DFT results

W substituting for Ir at the Σ5 (310)[001] symmetric tilt grain boundary in IrAl with the CsCl structure, 0.85 nm² per solute atom by RPBE (remark: not checked against measurements) -> impurity segregation energy at the most favourable site with respect to a substitutional lattice site in bulk IrAl (negative = exothermic) -0.45 eV